Computed values

r²SCAN run on LiNbSeS [P-3m1] finished: volume = 17 Å³ per atom
r²SCAN run on tetragonal Y2Ru4Ge3P [P4mm] finished: states at the Fermi level per eV per atom of its element (Y 4d) = 0.54, states at the Fermi level per eV per atom of its element (Ru 4d) = 0.56, states at the Fermi level per eV per atom of its element (Ge 4s) = 0.027, states at the Fermi level per eV per atom of its element (Ge 4p) = 0.15, states at the Fermi level per eV per atom of its element (P 3p) = 0.12
r²SCAN run on orthorhombic TlSCN [Pbcm] finished: quadrupole coupling size (N) = 2.41 MHz, highest NQR line (N) = 1.84 MHz, field gradient Vzz (S) = 20.3 ×10²¹ V/m², field gradient's asymmetry (S) = 0.07, quadrupole coupling size (S) = 34.1 MHz, highest NQR line (S) = 17.1 MHz
r²SCAN run on MgMnGa2 [P4/mmm] finished: volume = 16 Å³ per atom
r²SCAN run on AsSO5 [P-1] finished: nearest neighbours (S–O) = 1.46 Å, nearest neighbours (As–O) = 1.68 Å
r2SCAN+rVV10 run on monoclinic CsPmMgTe3 [P2_1/m] finished: electron mass (along b) = 0.26 m_e, electron mass (at 2° from a) = 0.80 m_e, electron mass (at 2° from the normal to the ab plane) = 5.4 m_e
r²SCAN run on cubic La3Ni4Al4 [I-43m] finished: quadrupole coupling size (Ni) = 2.19 MHz, highest NQR line (Ni) = 1.10 MHz, field gradient Vzz (Al) = -3.26 ×10²¹ V/m², field gradient's asymmetry (Al) = 0.00, quadrupole coupling size (Al) = 11.6 MHz, highest NQR line (Al) = 3.47 MHz
r²SCAN run on Y2Cu3Si [Fmmm] finished: energy of formation = -0.4 eV per atom